Calculated properties

According to r²SCAN+rVV10, orthorhombic Cd4MnSe2Te3 (Imm2, no. 44) (remark: not the ground state; doubtful: it includes the strain energy of another functional's geometry) has a formation enthalpy of -0.6 eV per atom.